First-principles data

1. H3O⁺-mediated Ga–O bond hydrolysis in GaCl2(H2O)–OGa(OH)2(H2O) (Ga2O3 cluster model) in aqueous solution, hydrolysis reaction, 3 additional explicit waters, etchant concentration 1 mol/L: LC-ωPBE-D3(BJ)/SMD//B3LYP-D4 (remark: this method missed its lab check; the metal has fewer neighbors than in many solids, so may react far more easily than its film; the metal may hold too few waters; ωB97M-V's barriers on metals are below measured ones; forms with a further bridge, which can be much lower, were left out) Gibbs free energy barrier at 25 °C (largest rise from the reactants or any preceding minimum) 26.5 kJ mol⁻¹, log10 of the Eyring rate constant per bond (s⁻¹) at 25 °C and 1 M etchant 8.1
2. sinoite (Si2N2O), Mn atom occupying a Si lattice site (MnSi), charge -2, spin 5/2, about C1 symmetry, nucleus: Si with 1 O at 1.64 Å and 3 N at 1.64 to 1.75 Å, 3.0 Å from the atom with the most spin: r²SCAN on HSE06 geometries (remark: the isotropic part lacks core polarization) isotropic HFCC of ²⁹Si -4.31 MHz, anisotropic HF interaction constant b for ²⁹Si (defined by A∥ = a + 2b) -0.52 MHz
3. hydroxylated wurtzite-phase ZnO(10-10) carrying 3.0 terminal and 3.0 bridging OH with 3.0 co-adsorbed H2O per nm², surface Zn atom (bonded to 3 O, and to 3 F of the adsorbate; 1.5 Å below the adsorbate-free surface's top heavy atom) beside reacted MoF6 (turned into F6MoO (with O from the slab, on Zn)), coverage = 0.75/nm2: HSE06 ΔSCF on r²SCAN+rVV10 geometries (remark: its lab check passed, but had no case like this; its calibration, in a metal, may not carry over; other products may be lower) Zn 2p3/2 BE (vs. E_vac of the adsorbate-free surface, one-point calibration to experiment) 1026.12 eV
4. gaseous Sr(allyl), name: (allyl)strontium: binary-encounter-Bethe (BEB) theory on G0W0 levels//ωB97X-D3(BJ) (remark: not checked against measurements) 50 eV total electron ionisation (EI) cross-section 14.2 Å², 70 eV total electron ionisation (EI) cross-section 13.8 Å², 100 eV total electron ionisation (EI) cross-section 12.6 Å², 200 eV total electron ionisation (EI) cross-section 9.19 Å², 500 eV total electron ionisation (EI) cross-section 5.10 Å², 1000 eV total electron ionisation (EI) cross-section 3.02 Å²
5. β-Si3N4(0001) (OH: 6.0 nm⁻², NH: 6.0 nm⁻²), etch step (*N)2Si(OH)2 + H2O(g) + H2O(g) → (*N)Si(OH)3 + *NH + H2O(g) (H2O breaking the Si-N back bond, with a second H2O as the proton's relay; once the site has reacted with 1 H2O; the site also has a dative bond to *NH2), in-plane cell area of 1.50 nm²: rev-vdW-DF2//r²SCAN+rVV10 (remark: not checked against measurements; the surface is metastable, as it has a lower form) combined adsorption energy E_ads of both molecules in the pre-reaction complex (negative if favourable) -1.21 eV
6. anatase TiO2 (I41/amd) with a 6.25% W fraction on the Ti sublattice (1.8×10²¹ cm⁻³), periodic dopants in charge state q = 0, undoped lattice parameters from r2SCAN, w/o SOC: TASK on r²SCAN geometries (remark: not checked against measurements) M_tot per dopant 1.01 μB, μ(W) 0.53 μB, spin moment on the atoms adjacent to W -0.08 μB
7. α-cristobalite SiO2(101) with 4.9 single silanols per nm², reaction O-W(NtBu)2(NMe2)* + NH3 → O-W(NtBu)2(NH2)* + HNMe2 (co-reactant's ligand exchange; following O-H* + W(NtBu)2(NMe2)2 → O-W(NtBu)2(NMe2)* + HNMe2; the grafted W is bonded to one O of the surface), 1.63 nm² cell: transition-state theory on HSE06-D3(BJ)//r²SCAN+rVV10 (remark: r2SCAN+rVV10 missed its lab check on barriers; a higher saddle may lie on the way; the products lie above the transition state) decadic logarithm of the unimolecular rate constant (s⁻¹) for reaction of the adsorbed complex at 300 °C 2.8, decadic logarithm of the unimolecular rate constant (s⁻¹) for reaction of the adsorbed complex at 400 °C 4.0
8. wurtzite GaN co-doped with Li (4.17% of cation sites) and Ti (8.33% of cation sites), 0 GPa, one Ga42Ti4Li2N48 quasirandom supercell, spatially uniform +P to −P switching through P6_3/mmc: DFT-LDA (remark: not checked against measurements) ferroelectric switching barrier 364.5 meV per formula unit, energy offset of the reversed-polarization state from the starting state, without dopant migration -5.3 meV per formula unit, P_s = ΔP/2 along the c axis 134.4 μC/cm2